1. HfO2 (space group Pca21), N on O's site, on the O site with 3 Hf neighbours at a mean 2.10 Å, net spin 1 μB at charge +4 and 0 μB at charge +3: DD-r²SCAN (remark: it has rearranged away from the named sites; one charge is never the lowest (negative U); such barriers missed their lab check, and real ones can be far lower) classical hole-capture energy barrier from the crossing of the configuration-coordinate curves, initial charge +3 0.00 eV, Marcus activation energy for hole capture by the defect in charge state +3 0.00 eV
2. HfZrO$_{4}$ (hafnium zirconate) (space group Pc), substitutional lanthanum impurity at the zirconium site next to an oxygen vacancy, on the O site with 1 Hf + 2 Zr neighbours at a mean 2.11 Å, net spin 0 μB at charge +1 and 1 μB at charge 0: r2SCAN (remark: the host also self-traps holes; such barriers missed their lab check, and real ones can be far lower) classical hole-capture energy barrier from the crossing of the configuration-coordinate curves, initial charge 0 1.31 eV, Marcus activation energy for hole capture by the defect in charge state 0 1.05 eV
3. 4H-SiC (space group P63mc), Mg on Si's site next to a vacancy of Si, on the hexagonal site of Si and the quasi-cubic site of Si, net spin 2 μB at charge -2 and 3 μB at charge -3: HSE06 (remark: the same atoms are lower as another defect; the spin is unsure; may be a broken-symmetry spin state; the pair isn't bound at some charges; such barriers missed their lab check, and real ones can be far lower) ΔE$_{b}$ for electron capture, q = -2 (classical, from potential energy curves along the configuration coordinate) 0.56 eV, Marcus barrier for electron capture in charge state -2 0.57 eV
4. alpha-Al2O3 (space group R-3c), interstitial Ni, net spin 1 μB at charge +3 and 2 μB at charge +2: DD-r²SCAN (remark: the carrier changes its orbital on the way; from an extrapolated curve; such barriers missed their lab check, and real ones can be far lower) classical hole-capture energy barrier from the crossing of the configuration-coordinate curves, initial charge +2 0.03 eV
5. monoclinic gallia, substitutional sodium impurity at the gallium site, on the Ga site with 6 O neighbours at a mean 2.00 Å, net spin 0 μB at charge 0 and 1 μB at charge -1: HSE06 (remark: a lower electronic state was found; one vibration describes it poorly; the host also self-traps holes; such barriers missed their lab check, and real ones can be far lower) classical hole-capture energy barrier from the crossing of the configuration-coordinate curves, initial charge -1 0.61 eV
6. wurtzite GaN (space group P63mc), Cd on Ga's site next to Cd on Ga's site, net spin 1 μB at charge -1 and 0 μB at charge -2: HSE06 (remark: the pair isn't bound at some charges; from an extrapolated curve; such barriers missed their lab check, and real ones can be far lower) classical hole-capture energy barrier from the crossing of the configuration-coordinate curves, initial charge -2 0.89 eV
7. alpha-quartz SiO2 (space group P3221), Mg on Si's site next to a vacancy of O, net spin 1 μB at charge -1 and 0 μB at charge -2, in a metastable form at charge -2: HSE06 (remark: such barriers missed their lab check, and real ones can be far lower) ΔE$_{b}$ for electron capture, q = -1 (classical, from potential energy curves along the configuration coordinate) 0.05 eV, Marcus barrier for electron capture in charge state -1 0.08 eV, Marcus activation energy for hole capture by the defect in charge state -2 1.73 eV
8. bixbyite In2O3 (space group Ia-3), Zn on In's site, on the In site with 6 O neighbours at a mean 2.19 Å, net spin 1 μB at charge 0 and 0 μB at charge -1, in a metastable form at charge 0: HSE06 (remark: the same atoms are lower as another defect; the host also self-traps holes; from an extrapolated curve; such barriers missed their lab check, and real ones can be far lower) classical hole-capture energy barrier from the crossing of the configuration-coordinate curves, initial charge -1 0.04 eV
9. zinc-blende gallium monoarsenide (space group F$\bar{4}$3m), substitutional iridium impurity at the gallium site, net spin 1 μB at charge +1 and 2 μB at charge 0: HSE06 (remark: the spin is unsure; from an extrapolated curve; such barriers missed their lab check, and real ones can be far lower) ΔE$_{b}$ for electron capture, q = +1 (classical, from potential energy curves along the configuration coordinate) 0.79 eV, classical hole-capture energy barrier from the crossing of the configuration-coordinate curves, initial charge 0 0.26 eV
10. cubic yttrium(III) oxide (space group Ia$\bar{3}$), substitutional zirconium impurity at the yttrium site, on the Y site with 6 O neighbours at a mean 2.28 Å, net spin 1 μB at charge 0 and 0 μB at charge -1, in a metastable form at charge -1: DD-r²SCAN (remark: a lower electronic state was found; such barriers missed their lab check, and real ones can be far lower) ΔE$_{b}$ for electron capture, q = 0 (classical, from potential energy curves along the configuration coordinate) 0.08 eV, Marcus barrier for electron capture in charge state 0 0.07 eV
11. rutile TiO2 (space group P42/mnm), vanadium (V, which isn't a vacancy) on Ti's site, net spin 0 μB at charge +1 and 1 μB at charge 0: DD-r²SCAN (remark: depends on the cell's size; the host also self-traps holes; such barriers missed their lab check, and real ones can be far lower) classical hole-capture energy barrier from the crossing of the configuration-coordinate curves, initial charge 0 0.16 eV, Marcus activation energy for hole capture by the defect in charge state 0 0.05 eV
12. monoclinic ZrO2 (space group P21/c), interstitial C, net spin 0 μB at charge +2 and 1 μB at charge +1: HISS (remark: one charge is never the lowest (negative U); such barriers missed their lab check, and real ones can be far lower) ΔE$_{b}$ for electron capture, q = +2 (classical, from potential energy curves along the configuration coordinate) 0.08 eV, Marcus barrier for electron capture in charge state +2 0.01 eV
13. CaF2 (space group Fm-3m), interstitial F, net spin 1 μB at charge 0 and 0 μB at charge -1: r2SCAN (remark: such barriers missed their lab check, and real ones can be far lower) ΔE$_{b}$ for electron capture, q = 0 (classical, from potential energy curves along the configuration coordinate) 1.65 eV
14. wurtzite zinc monoxide (space group P6$_{3}$mc), substitutional phosphorus impurity at the oxygen site, net spin 1 μB at charge 0 and 0 μB at charge -1: r2SCAN (remark: such barriers missed their lab check, and real ones can be far lower) ΔE$_{b}$ for electron capture, q = 0 (classical, from potential energy curves along the configuration coordinate) 0.03 eV, Marcus barrier for electron capture in charge state 0 0.03 eV, Marcus activation energy for hole capture by the defect in charge state -1 0.11 eV
15. diamond cubic elemental silicon, substitutional carbon dopant next to a substitutional antimony dopant, net spin 1 μB at charge 0 and 0 μB at charge -1: DD-r²SCAN (remark: such barriers missed their lab check, and real ones can be far lower) ΔE$_{b}$ for electron capture, q = 0 (classical, from potential energy curves along the configuration coordinate) 0.02 eV, Marcus barrier for electron capture in charge state 0 0.02 eV, Marcus activation energy for hole capture by the defect in charge state -1 1.24 eV
16. InGaZnO$_{4}$ (indium gallium zinc oxide) (space group P2/m), substitutional fluorine impurity at the oxygen site next to a substitutional lithium impurity at the zinc site, with its cations ordered, on the O site with 3 In + 1 Zn neighbours at a mean 2.12 Å, net spin 2 μB at charge +2 and 1 μB at charge +1: HISS (remark: such barriers missed their lab check, and real ones can be far lower) classical hole-capture energy barrier from the crossing of the configuration-coordinate curves, initial charge +1 0.15 eV
17. β-trisilicon tetranitride (space group P6$_{3}$/m), substitutional hafnium impurity at the silicon site next to an oxygen interstitial, net spin 0 μB at charge 0 and 1 μB at charge -1: HISS (remark: a lower electronic state was found; one charge is never the lowest (negative U); the carrier changes its orbital on the way; one vibration describes it poorly; from an extrapolated curve; such barriers missed their lab check, and real ones can be far lower) ΔE$_{b}$ for electron capture, q = 0 (classical, from potential energy curves along the configuration coordinate) 0.13 eV
18. zinc-blende gallium(III) antimonide, substitutional nickel impurity at the gallium site, net spin 2 μB at charge -1 and 1 μB at charge -2: DD-r²SCAN (remark: such barriers missed their lab check, and real ones can be far lower) ΔE$_{b}$ for electron capture, q = -1 (classical, from potential energy curves along the configuration coordinate) 0.02 eV, Marcus barrier for electron capture in charge state -1 0.02 eV, Marcus activation energy for hole capture by the defect in charge state -2 0.81 eV
19. cubic indium monophosphide (space group F$\bar{4}$3m), substitutional rhenium impurity at the indium site, net spin 1 μB at charge +1 and 0 μB at charge 0: HSE06 (remark: from an extrapolated curve; such barriers missed their lab check, and real ones can be far lower) classical hole-capture energy barrier from the crossing of the configuration-coordinate curves, initial charge 0 0.59 eV
20. A-lanthanum(III) oxide, substitutional antimony impurity at the lanthanum site, net spin 1 μB at charge -1 and 0 μB at charge -2, in a metastable form at charge -1: HSE06 (remark: one charge is never the lowest (negative U); the host also self-traps holes; such barriers missed their lab check, and real ones can be far lower) classical hole-capture energy barrier from the crossing of the configuration-coordinate curves, initial charge -2 1.75 eV, Marcus activation energy for hole capture by the defect in charge state -2 1.14 eV